First-principles data

MgNbFeCo (space group P4/mmm, tetragonal), superlattice with 2/2 periodicity by MACE-MPA-0 (machine-learned potential) => bulk modulus K 160 GPa
Mn10FeCo (space group Cmmm, orthorhombic), superlattice with 1/1 periodicity by MEAM (force field) => bulk modulus K 144 GPa